crystal & symmetry & method & volume per atom [Å3/atom] \\
\hline
orthorhombic Cu₃Er₂Si & Pmm2, orthorhombic & DFT-r2SCAN & 18 \\
tetragonal ZnBeSi₂P₄ & I4̄, tetragonal & DFT-r2SCAN & 18 \\
MgB2C2 & Pnnm & DFT-r2SCAN & 9 \\
tetragonal Mg₂CaBaP₂F₂ & P4/nmm, tetragonal & DFT-r2SCAN & 20 \\
hexagonal Pt₃Sc₅ & P6₃/mcm, hexagonal & DFT-r2SCAN & 19 \\
hexagonal MgSHCl & P6₃mc, hexagonal & r²SCAN+rVV10 & 18 \\
orthorhombic Ir₂Y₅Te₂ & Cmce, orthorhombic & r²SCAN+rVV10 & 26 \\
cubic Cu₃Zr₃O & Fd3̄m, cubic & r²SCAN+rVV10 & 15 \\